{"formula": "NbCoP", "sg": "No. 189", "xc": "r2SCAN", "density of states N(E) averaged over approximately EF ± 0.2 eV [states/eV per atom]": 0.699}
{"formula": "MnRuSe2", "sg": "No. 115", "case": "nanosheet, 3-layer", "xc": "r2SCAN+D3(BJ)", "remark": "doubtful", "magnetic moment per atom [μ_B/atom]": 0.51}
{"formula": "BaV3O8", "sg": "No. 11", "case": "K_{Ba} defect, sublattice concentration 1/4", "xc": "r2SCAN+rVV10", "total magnetization of the cell [μB]": 3, "largest local spin magnetic moment μ_spin [μB]": 0.568}
{"formula": "YRuRh2C", "sg": "No. 65", "case": "Ag_{Rh} defect, sublattice concentration 1/12", "xc": "PET-OMat-S (machine-learned potential)", "ΔE_sub [eV]": 1.60}
{"formula": "SrLaCu2As2", "sg": "No. 164", "case": "Ta_{Sr} defect, sublattice concentration 1/4", "xc": "HISS", "density of states N(E) averaged over approximately EF ± 0.4 eV [states/eV per atom]": 0.355}
{"formula": "LaScO3", "sg": "No. 187", "case": "(11-20) face, film thickness 8.9 Å", "xc": "mBEEF", "ionization energy [eV]": 5.13}
{"formula": "Ag5Al", "sg": "No. 164", "case": "(10-10) face, film thickness 10.0 Å", "xc": "r2SCAN", "calculated Eg [eV]": 0.00}
{"formula": "Ca3ZnAl3Sn2", "sg": "No. 157", "case": "neutral Zn_{i} defect, calculated in a cell of 27 atoms", "xc": "LDA", "density of states N(E) averaged over approximately EF ± 0.4 eV [states/eV per atom]": 0.347}